Computed values

Ruddlesden-Popper Ca5Hf4O13, stress-free, space group Cmc21, the ideal Ruddlesden-Popper cell's axes a ≤ b; PBEsol on r2SCAN+rVV10 geometries (remark: not checked against measurements); mean Born effective charge of O along a: -2.64 e; mean Born effective charge of O along b: -2.64 e; mean Born effective charge of O along c: -2.57 e
(001) superlattice composed of the perovskites SrTiO₃ and LaScO₃, 1:1 layering, zero stress, Pc, pc axes labelled a ≤ b; PBEsol on r2SCAN+rVV10 geometries (remark: not checked against measurements); mean Born effective charge of O along a: -2.83 e; mean Born effective charge of O along b: -2.83 e; mean Born effective charge of O along c: -2.84 e
anatase cell of 16 TiO₂ units with neodymium replacing 1 of the titanium atoms and 1 H in the interstices, lowest-energy config. found, stress = 0, SG Pm, ideal anatase axes a ≤ b; PBEsol on r2SCAN+rVV10 geometries (remark: not checked against measurements); mean Born effective charge of O along a: -3.11 e; mean Born effective charge of O along b: -3.04 e; mean Born effective charge of O along c: -2.71 e; mean Born effective charge of H along a: 0.66 e; mean Born effective charge of H along b: 0.43 e; mean Born effective charge of H along c: 0.38 e
RP-phase Sr₄Ti₃O₁₀ co-doped with 2 K at the Sr site and 2 Ta at the Ti site per 2 f.u., lowest-energy ordering found, relaxed to zero stress, SG C2, in-plane axes of the ideal Ruddlesden-Popper cell labeled a ≤ b; PBEsol on r2SCAN+rVV10 geometries (remark: not checked against measurements; the Ruddlesden-Popper cell can't hold tilts that may lower it); mean Born effective charge of O along a: -2.99 e; mean Born effective charge of O along b: -2.99 e; mean Born effective charge of O along c: -2.62 e
perovskite CaTiO3 with 3 Nd for Ca and 3 Al for Ti in 8 formula units, one quasi-random cell, stress-free, space group P1, pseudocubic axes a ≤ b ≤ c; PBEsol on r2SCAN+rVV10 geometries (remark: not checked against measurements); mean Born effective charge of O along a: -2.75 e; mean Born effective charge of O along b: -2.79 e; mean Born effective charge of O along c: -2.71 e
perovskite SrTiO3 with 1 Nd for Sr and 1 Al for Ti in 8 formula units, one quasi-random cell, stress-free, space group P1, pseudocubic axes a ≤ b ≤ c; PBEsol on r2SCAN+rVV10 geometries (remark: not checked against measurements); mean Born effective charge of O along a: -3.05 e; mean Born effective charge of O along b: -3.09 e; mean Born effective charge of O along c: -3.09 e
Ruddlesden-Popper Sr5Ti4O13, (001) film clamped to the lattice of LaNiO3, space group Ccce, the ideal Ruddlesden-Popper cell's axes a ≤ b; PBEsol on r2SCAN+rVV10 geometries (remark: not checked against measurements); mean Born effective charge of O along a: -3.21 e; mean Born effective charge of O along b: -3.21 e; mean Born effective charge of O along c: -2.89 e
perovskite-phase SrTiO₃ with Nd occupying 4 of the Sr sites and Al occupying 4 of the Ti sites in 8 formula units, a single unstressed quasirandom cell of Cc symmetry, pseudocubic lattice parameters a ≤ b ≤ c; PBEsol on r2SCAN+rVV10 geometries (remark: not checked against measurements); mean Born effective charge of O along a: -2.65 e; mean Born effective charge of O along b: -2.74 e; mean Born effective charge of O along c: -2.74 e
anatase TiO2 with 4 V for Ti and 1 Ti vacancy in 12 formula units, lowest arrangement found, stress-free, space group P1, the ideal anatase cell's axes a ≤ b; PBEsol on r2SCAN+rVV10 geometries (remark: not checked against measurements); mean Born effective charge of O along a: -2.92 e; mean Born effective charge of O along b: -2.85 e; mean Born effective charge of O along c: -2.56 e
Ruddlesden-Popper-type Ca₄Zr₃O₁₀, (001) film at +2% biaxial strain, space group Pc, the ideal Ruddlesden-Popper cell's axes a ≤ b; PBEsol on r2SCAN+rVV10 geometries (remark: not checked against measurements; the Ruddlesden-Popper cell can't hold tilts that may lower it); mean Born effective charge of O along a: -2.65 e; mean Born effective charge of O along b: -2.65 e; mean Born effective charge of O along c: -2.59 e
TiO₂/SiO₂ superlattice (anatase structure, (001) orientation), alternating layers 2 and 1 cation planes thick, no external stress, C2/c structure, ideal anatase setting with a ≤ b; PBEsol on r2SCAN+rVV10 geometries (remark: not checked against measurements); mean Born effective charge of O along a: -2.55 e; mean Born effective charge of O along b: -2.55 e; mean Born effective charge of O along c: -2.24 e
perovskite phase of GdScO₃, P-1 film in (110) orientation, strained 0% along both in-plane directions, a ≤ b in the pseudocubic basis; PBEsol on r2SCAN+rVV10 geometries (remark: not checked against measurements); mean Born effective charge of O along a: -2.71 e; mean Born effective charge of O along b: -2.48 e; mean Born effective charge of O along c: -2.71 e